Computed values

DFT-r2SCAN run on BaSrTa2O6 (P4/mmm) finished: energy of formation = -3.13 eV per atom
DFT-PBEsol run on TiMo3CN3 (Pm-3m) finished: energy of formation = -0.59 eV per atom
AM05 run on LaAlSeS (Pm) finished: energy of formation = -1.35 eV per atom
DFT-r2SCAN run on Na2MgGeTe4 (I-4) (remark: doubtful: it relaxed to a cell whose proportions differ from the given one's by over 8%) finished: energy of formation = -0.71 eV per atom